DFT results

1. pristine NiSi(010) in the Pnma setting, where b is the smallest lattice parameter, reaction [C4H9S]* + Ru(tmm)(CO)3 → [C4H9S]Ru(tmm)(CO)2* + CO (Ru(tmm)(CO)3 = tricarbonyl(trimethylenemethane)ruthenium) at a full inhibitor layer of butanethiol (bound by BuSH → C4H9S* + H*; 4.4 per nm²), less one molecule per cell,, A = 1.13 nm² per cell: rev-vdW-DF2//r²SCAN+rVV10 (remark: not checked against measurements; a spectator ligand has slipped on or left its metal; other bonds change too; the reference layer relaxed to a lower form; the slab has a lower form) reaction energy before product desorption, relative to the separated reactants 1.30 eV, ΔE<sub>rxn</sub> (separated reactants → separated products) 2.92 eV
2. amorphous SiO<sub>2</sub> film surface with an areal OH density of 4.1/nm², reaction O-H* + Mo(MeCp)(CO)2(NO) → O-Mo(CO)2(NO)* + MeCpH (Mo(MeCp)(CO)2(NO) = dicarbonyl(methylcyclopentadienyl)(nitrosyl)molybdenum) at a full inhibitor layer of acetic acid (bound by AcOH + OH* → C2H3O2* + H2O; 3.4 per nm²), less one molecule per cell,, A = 1.45 nm² per cell: ωB97M-V//r²SCAN+rVV10 (remark: not checked against measurements; one patch of a glass that a learned potential made; the slab has a lower form) reaction energy before product desorption, relative to the separated reactants -0.19 eV, ΔE<sub>rxn</sub> (separated reactants → separated products) 0.26 eV